Computed values

TaN (P-62m), interstitial Mo (Mo$_{i}$) diffusion / PBEsol on r2SCAN geometries (remark: not checked against measurements; a lower path may be missing) / migration barrier (within the (001) plane): 1.96 eV / upper bound on the migration barrier (in all three dimensions): 2.23 eV